Calculated properties

lanthanum aluminum nitride La10Al2N5 (P4/mmm) by GGA-PBEsol → ρ_calc 6.30 g/cc, energy relative to competing phases 32 meV per atom, density of states at the Fermi energy 0.57 per eV per atom
rubidium tungsten oxide RbWO3 (Pm-3m) by GGA-PBEsol → ρ_calc 8.52 g/cc, energy relative to competing phases 33 meV per atom, density of states at the Fermi energy 0.20 per eV per atom
Al2PBr3 (I-42d) by r²SCAN → ρ_calc 3.22 g/cc, energy relative to competing phases 33 meV per atom, E_coh 3.48 eV per atom
lutetium bismuth indium sulfide Lu2BiInS6 (C2/m) by r2SCAN+rVV10 → ρ_calc 5.70 g/cc, energy relative to competing phases 82 meV per atom, E_coh 4.68 eV per atom